dielectric-dependent range-separated hybrid r²SCAN gives freestanding monolayer h-BN with CH3 at the N site (remark: the same atoms are lower as another defect; such values missed their lab check) a transition level above valence band (+2/0) of 0.42 eV, a transition level relative to the vacuum level (+2/0) of -7.43 eV, a transition level above valence band (0/-2) of 7.15 eV and a transition level relative to the vacuum level (0/-2) of -0.70 eV. ωB97X-D3(BJ) predicts that the gas-phase oxygen transfer Ru(tmm)(CO)2 + N2O → RuO(tmm)(CO)2 + N2 (tmm: trimethylenemethane) (remark: a species has a lower, rearranged form) has a reaction entropy at 298 K and 1 bar of 10.3 J/(mol K) and a zero-point contribution to the reaction enthalpy of -10.3 kJ/mol. r2SCAN gives an O atom (bonded to 1 In and 2 Ga; 2.95 Å from the defect) at an O vacancy holding two H (charge 0; as two H on metals; the missing O was bonded to 1 In and 3 Zn; nearest metals Zn at 1.9 Å, In at 2.0 Å, Zn at 2.1 Å, Zn at 2.9 Å and Zn at 3.1 Å) in amorphous InGaZnO4 of low density (4.75 g/cm³) (remark: such values missed their lab check; a learned potential made the glass) a quadrupole coupling C_Q of ¹⁷O of 6.16 MHz and a field-gradient asymmetry η of 0.36. r2SCAN gives Si in Fd-3m (in shear on (110) along [1-10], other stresses relaxed) a true shear stress (at 42% shear strain) of 10.1 GPa.